At the GFN1-xTB (tight binding) level, Ga2Al2P3Sb [C2] shows a frequency of the lowest Γ-point optical mode (negative values denote imaginary frequencies) of 71.48 1/cm.

According to HSE06, SnGeSTe [Cm] has a calculated E_g (direct) of 0.532 eV and a directionally averaged hole effective mass (harmonic mean) of 0.170 mₑ.

According to MACE-MPA-0 (machine-learned potential), TiVCN [P4mm] has a frequency of the lowest Γ-point optical mode (negative values denote imaginary frequencies) of 125.6 1/cm.

According to PBEsol, CoPtGe [F-43m] (remark: without LO-TO splitting) has a highest phonon wavenumber at q = 0 (without LO–TO splitting) of 262 1/cm.